Calculated properties

r2SCAN meta-GGA run on InGaZnO₄ in the amorphous state, In atom (with a share of the trapped electrons; neighbours O at 2.19, 2.30, 2.37 and 2.56 Å; nearest metal Zn at 2.87 Å; 2.26 Å from the defect) at an O vacancy holding one H (charge -1; as H on metal; the missing O was bonded to 2 In and 2 Zn; nearest metals Zn at 1.6 Å, Zn at 2.2 Å, In at 2.3 Å, In at 2.6 Å and Zn at 3.1 Å) (remark: such values missed their lab check, which had only other elements; a learned potential made the glass; it may ionize in a larger cell; metals trap two of the electrons, and in HSE06 such forms are almost never as stable as charge +1; includes a lasting rearrangement of the glass) finished: ¹¹⁵In NMR quadrupolar coupling parameter C_Q = -264 MHz, EFG asymmetry parameter η = 0.36
r2SCAN meta-GGA run on amorphous InGaZnO_x (In/Ga/Zn molar ratio 4/2/3), In atom (bonded to 5 O; 3.73 Å from the defect) at interstitial H (charge -1; as a hydroxyl; nearest metals In at 2.6 Å, In at 2.7 Å, In at 2.8 Å, In at 2.8 Å and Zn at 3.1 Å) (remark: such values missed their lab check, which had only other elements; a learned potential made the glass; it may ionize in a larger cell; metals trap two of the electrons, and in HSE06 such forms are almost never as stable as charge +1; includes a lasting rearrangement of the glass) finished: ¹¹⁵In NMR quadrupolar coupling parameter C_Q = -108 MHz, EFG asymmetry parameter η = 0.17